GaP (F-43m) with Ge on 1.56% of the P sites (3.9×10²⁰ cm⁻³) (periodic array of neutral dopants, at the undoped r2SCAN lattice, no spin-orbit coupling) was studied in r2SCAN (remark: not checked against measurements), where its spectral weight kept by the unfolded band (at the Fermi surface) equals 70 %, its share of the band on Ge (at the Fermi surface) equals 9.9 % and its share of the band on the replaced atom before doping (at the Fermi surface) equals 1.1 %. Within TASK on r2SCAN geometries, GaSb (F-43m) with Se on 3.12% of the Sb sites (5.5×10²⁰ cm⁻³) (periodic array of neutral dopants, at the undoped r2SCAN+rVV10 lattice, no spin-orbit coupling) (remark: not checked against measurements) is found to have a spectral weight kept by the unfolded band (at the Fermi surface) of 57 %, a share of the band on Se (at the Fermi surface) of 5.8 % and a share of the band on the replaced atom before doping (at the Fermi surface) of 1.6 %. Within TASK on r2SCAN+rVV10 geometries, antimony-doped 2H-MoTe2 (P63/mmc) at a doping level of 2.6×10²⁰ atoms/cm³ (1% Te-site substitution) (bulk layered crystal, periodic array of neutral dopants, at the undoped r2SCAN+rVV10 lattice, no spin-orbit coupling) (remark: not checked against measurements) is found to have a spectral weight kept by the unfolded band (at the Fermi surface) of 70 %, a share of the band on Sb (at the Fermi surface) of 6.1 % and a share of the band on the replaced atom before doping (at the Fermi surface) of 0.3 %. Within HSE06 on r2SCAN geometries, arsenic-doped diamond (Fd-3m, 0.781% of C sites substituted, 1.4×10²¹ cm⁻³) (periodic array of neutral dopants, at the undoped r2SCAN lattice, no spin-orbit coupling) (remark: not checked against measurements) is found to have a spectral weight kept by the unfolded band (at the Fermi surface) of 56 %, a share of the band on As (at the Fermi surface) of 10 % and a share of the band on the replaced atom before doping (at the Fermi surface) of 0.8 %. bulk InN (P63mc) in which carbon occupies 6.25% of the indium positions (impurity density 2.0×10²¹ cm⁻³) (periodic array of neutral dopants, at the undoped r2SCAN lattice, site symmetry m, no spin-orbit coupling) was studied in TASK on r2SCAN geometries (remark: not checked against measurements; the host is distorted throughout the cell), where its spectral weight kept by the unfolded band (at the Fermi surface) equals 57 %, its share of the band on C (at the Fermi surface) equals 5.0 % and its share of the band on the replaced atom before doping (at the Fermi surface) equals 2.4 %.